Calculated properties

LAK on r2SCAN geometries run on low-density a-InGaZnO4 (ρ = 4.75 g/cm³), Ga atom (bonded to 4 O; 3.47 Å from the defect) at interstitial H (charge -1; as a hydroxyl; nearest metals Zn at 2.5 Å, In at 2.8 Å, Ga at 2.9 Å, In at 2.9 Å and Ga at 3.5 Å) (remark: such values missed their lab check; a learned potential made the glass; it may ionize in a larger cell; metals trap two of the electrons, and in HSE06 such forms are almost never as stable as charge +1; includes a lasting rearrangement of the glass) finished: ⁷¹Ga quadrupolar coupling constant C_Q = -8.6 MHz